Computed values

rev-vdW-DF2 gives a slab cut parallel to the (101̄0) plane of tantalum hemicarbide (with a thickness of about 11 Å) a work function Φ of 3.9 eV.

DFT-PBE predicts that lanthanum monosilicide (100) (Cmcm, No. 63) (d_slab = 6.9 Å) has a work function Φ of 3.5 eV.

PBE+D3(BJ) predicts that an ultrathin sheet of SeTeZr (P3m1, No. 156) (3-layer) (remark: doubtful) has a work function Φ of 4.9 eV.

DFT-PBE gives the (100) surface of LaNiBP (P4/nmm) (8.1 Å film) a work function Φ of 3.2 eV.